Computed values

* Co₄NiCu (R3), aluminum-for-cobalt substitution (next to 6 Co, 3 Cu and 3 Ni), 1 in 16: DFT (PBEsol) DOS within ~0.4 eV of EF 1.045 states/eV per atom, spin polarization around the Fermi energy -61.56 %, maximum local spin moment 1.656 μB
* Nb₃As₂P (Imm2), neutral niobium monovacancy (site 2 of 4), 36-atom cell: BEEF-vdW DOS within ~0.4 eV of EF 0.485 states/eV per atom
* Fe₈Co (I4/mmm), neutral iron monovacancy (next to 2 Co and 6 Fe), 27-atom cell: DFT (r2SCAN) DOS within ~0.4 eV of EF 0.667 states/eV per atom, spin polarization around the Fermi energy -58.69 %, net spin magnetic moment per cell 66.17 μB, maximum local spin moment 2.919 μB
* ZrIrAs (Imm2), neutral antisite zirconium on the arsenic sublattice, 24-atom cell: DFT (PBEsol) DOS within ~0.4 eV of EF 0.478 states/eV per atom